Compound, Symmetry, Method, Remark, Net magnetic moment [μB per atom]
rhombohedral Mo2CH, R-3m, r²SCAN, -, 0.0
orthorhombic TiGa, Cmcm, GGA-PBEsol, -, 0.0
orthorhombic La2BiO3Br3, Cmme, r²SCAN, -, 0.0
rhombohedral MnCo5Be2, R-3m, r²SCAN, -, 1.2
trigonal Mg7Mn2O9, P-31m, r²SCAN+U, -, 0.0
hexagonal La2Mn2I, P63/mmc, GGA-PBE, -, 0.0
Hg2SnSe4, Pmn21, r²SCAN+rVV10, -, 0.0
orthorhombic KCd4P3, Cmcm, r²SCAN, -, 0.0
LuVGe, I4/mmm, r²SCAN, -, 0.1
orthorhombic Li2MnOSe, Pmma, r²SCAN, -, 0.0
orthorhombic SbOF, Cmcm, GGA-PBE, -, 0.0
HfMn6GaGe5, P6mm, r²SCAN, -, 0.0
monoclinic PbLuAuSe3, C2/m, rev-vdW-DF2, -, 0.0
Cs2Nb3O5F7, C2/c, r²SCAN+rVV10, -, 0.0
triclinic NbMoO2F4, P-1, r²SCAN+U, -, 0.0
CrV2I6, C2/m, r²SCAN+U+rVV10, the magnetic order is undecided, 1.1
hexagonal KYS2, P63mc, HSE, -, 0.0
trigonal CsBe2F5, P31m, GGA-PBE, -, 0.0
Cs2S, Fm-3m, r²SCAN, -, 0.0
tetragonal SrCN2, I4/mcm, HSE, -, 0.0
monoclinic TlNbO3, C2/m, r²SCAN, -, 0.0
tetragonal CsLiZnCl4, I-4, GGA-PBE, -, 0.0
Mn10Fe10B19, P1, r²SCAN, -, 1.1
rhombohedral PbHfO3, R3c, r²SCAN+rVV10, -, 0.0